Mo [Im-3m], free-standing 0.63 nm thick (100) film, 4 atomic layers, with 10.1 H atoms/nm² adsorbed in an ordered layer on the top face, 300 K, current along [001], by projection on atomic spheres / r2SCAN / fraction of the ballistic conductance carried by the adsorbed H atoms 0.5 % / fraction of the ballistic conductance carried by layer 1 from the top 26.8 % / fraction of the ballistic conductance carried by layer 2 from the top 17.8 % / fraction of the ballistic conductance carried by layer 3 from the top 14.4 % / fraction of the ballistic conductance carried by layer 4 from the top 40.5 %
WSi2 [I4/mmm], free-standing 0.77 nm diameter [001] nanowire, 27 atoms per repeat, as W9Si18, 300 K, current along the wire, by projection on atomic spheres / r2SCAN (remark: magnetic here, unlike the bulk, perhaps spuriously; not relaxed again in its lowest spin state; another spin state competes; the k-mesh may miscount a channel) / G_undercoordinated/G_total (ballistic) 93.0 %
cobalt disilicide [Fm3̄m, cubic], free-standing (111) nanofilm (thickness 1.84 nm), atomic layers: 18, termination: Si on Co (both surfaces), as-cut outer layer spacing: 0.77 Å, adsorbate: O (ordered, top surface, 8.2 atoms/nm²), temperature: 300 K, current direction: [101̄], projection: atomic spheres / r2SCAN / fraction of the ballistic conductance carried by the adsorbed O atoms 2.7 % / ballistic conductance projected onto layer 1 from the top (Si), normalised to the total 1.6 % / ballistic conductance projected onto layer 2 from the top (Co), normalised to the total 12.6 % / ballistic conductance projected onto layer 3 from the top (Si), normalised to the total 1.8 % / ballistic conductance projected onto layer 4 from the top (Si), normalised to the total 1.4 % / ballistic conductance projected onto layer 5 from the top (Co), normalised to the total 10.9 %
copper dialuminide [I4/mcm, tetragonal], free-standing (110) nanofilm (thickness 0.99 nm), 9 atomic planes, both surfaces truncated at the Al plane 1.35 Å above the next Al plane, current in the [001] direction at 300 K, site-projected within atomic spheres / r2SCAN / ballistic conductance projected onto layer 1 from the top (Al), normalised to the total 11.3 % / ballistic conductance projected onto layer 2 from the top (Al), normalised to the total 4.6 % / ballistic conductance projected onto layer 3 from the top (Cu), normalised to the total 25.0 % / ballistic conductance projected onto layer 4 from the top (Al), normalised to the total 4.8 % / ballistic conductance projected onto layer 5 from the top (Al), normalised to the total 8.5 %
titanium trialuminide [I4/mmm, tetragonal], free-standing (001) nanofilm (thickness 1.93 nm), D022 structure, 9 atomic layers, both faces Al-terminated, 300 K, current along [010], by projection on atomic spheres / r2SCAN / ballistic conductance projected onto layer 1 from the top (Al), normalised to the total 2.8 % / relative contribution of atomic layer 2 from the top (aluminum and titanium) to the ballistic conductance 19.7 % / ballistic conductance projected onto layer 3 from the top (Al), normalised to the total 1.9 % / relative contribution of atomic layer 4 from the top (aluminum and titanium) to the ballistic conductance 24.3 % / ballistic conductance projected onto layer 5 from the top (Al), normalised to the total 2.6 %
osmium [P6₃/mmc, hexagonal], free-standing (101̄0) nanofilm (thickness 3.09 nm), film of 26 atomic layers, two Os-terminated surfaces cut 0.79 Å above the underlying layer, conduction along [12̄10] at 300 K, site-projected using atomic spheres / r2SCAN (remark: magnetic here, unlike the bulk, perhaps spuriously; functionals differ widely on its moments) / fraction of the ballistic conductance carried by layer 13 from the top 3.2 %
TaN [P-6m2], free-standing 0.72 nm thick (0001) film, 5 atomic layers, both faces Ta-terminated, with 6.7 N atoms/nm² adsorbed in an ordered layer on the top face, 300 K, current along [11-20], by projection on atomic spheres / r2SCAN / fraction of the ballistic conductance carried by the adsorbed N atoms 5.8 % / ballistic conductance projected onto layer 1 from the top (Ta), normalised to the total 26.4 % / ballistic conductance projected onto layer 2 from the top (N), normalised to the total 1.5 % / ballistic conductance projected onto layer 3 from the top (Ta), normalised to the total 7.4 % / ballistic conductance projected onto layer 4 from the top (N), normalised to the total 2.3 % / ballistic conductance projected onto layer 5 from the top (Ta), normalised to the total 56.6 %
TiN [Fm-3m], free-standing 0.64 nm thick (100) film, 3 atomic layers, with 5.6 F atoms/nm² adsorbed in an ordered layer on the top face, 300 K, current along [011], by projection on atomic spheres / r2SCAN / fraction of the ballistic conductance carried by the adsorbed F atoms 0.3 % / relative contribution of atomic layer 1 from the top (titanium and nitrogen) to the ballistic conductance 20.8 % / relative contribution of atomic layer 2 from the top (titanium and nitrogen) to the ballistic conductance 41.1 % / relative contribution of atomic layer 3 from the top (titanium and nitrogen) to the ballistic conductance 37.9 %
IrAl [Pm3̄m, cubic], free-standing (110) nanofilm (thickness 1.06 nm), 5-atomic-layer slab, ordered Cl adsorption on the top side at 7.9 × 10¹⁴ atoms/cm², conduction along [001] at 300 K, site-projected within atomic spheres / r2SCAN (remark: the adsorbed atoms are so close that they probably repel and overlap) / fraction of the ballistic conductance carried by the adsorbed Cl atoms 2.0 % / relative contribution of atomic layer 1 from the top (aluminum and iridium) to the ballistic conductance 17.4 % / relative contribution of atomic layer 2 from the top (aluminum and iridium) to the ballistic conductance 17.2 % / relative contribution of atomic layer 3 from the top (aluminum and iridium) to the ballistic conductance 14.4 % / relative contribution of atomic layer 4 from the top (aluminum and iridium) to the ballistic conductance 19.2 % / relative contribution of atomic layer 5 from the top (aluminum and iridium) to the ballistic conductance 29.8 %
NiAl [Pm-3m], free-standing 1.29 nm thick (100) film, 9 atomic layers, both faces Al-terminated, with 6.1 O atoms/nm² adsorbed in an ordered layer on the top face, 300 K, current along [010], by projection on atomic spheres / r2SCAN / ballistic conductance projected onto layer 6 from the top (Ni), normalised to the total 19.0 % / ballistic conductance projected onto layer 7 from the top (Al), normalised to the total 1.9 % / ballistic conductance projected onto layer 8 from the top (Ni), normalised to the total 20.3 % / ballistic conductance projected onto layer 9 from the top (Al), normalised to the total 3.1 %
tantalum [Im3̄m, cubic], free-standing (110) nanofilm (thickness 0.7 nm), 3-atomic-layer slab, ordered N adsorption on the top side at 6.5 × 10¹⁴ atoms/cm², conduction along [11̄1̄] at 300 K, site-projected within atomic spheres / r2SCAN / fraction of the ballistic conductance carried by the adsorbed N atoms 2.5 % / fraction of the ballistic conductance carried by layer 1 from the top 31.3 % / fraction of the ballistic conductance carried by layer 2 from the top 23.3 % / fraction of the ballistic conductance carried by layer 3 from the top 43.0 %
cobalt monosilicide [P2₁3, cubic], free-standing (100) nanofilm (thickness 1.75 nm), 32-atomic-layer slab, Co/Si termination on both sides, each cleaved 0.87 Å above the next Co/Si layer, in-plane current along the more conductive <100> direction at 300 K, from atomic-sphere projections / r2SCAN (remark: magnetic here, unlike the bulk, perhaps spuriously; functionals differ widely on its moments) / ballistic conductance projected onto layer 1 from the top (Co), normalised to the total 3.7 % / ballistic conductance projected onto layer 2 from the top (Si), normalised to the total 0.8 % / ballistic conductance projected onto layer 3 from the top (Si), normalised to the total 1.1 % / ballistic conductance projected onto layer 4 from the top (Co), normalised to the total 8.1 % / ballistic conductance projected onto layer 5 from the top (Co), normalised to the total 4.3 % / ballistic conductance projected onto layer 6 from the top (Si), normalised to the total 0.3 %